FeCoAl2 (space group I4/mmm) by r2SCAN → reflectance at 450 nm 43 %, reflectance at 550 nm 50 %, reflectance at 633 nm 54 %, reflectance at 650 nm 54 %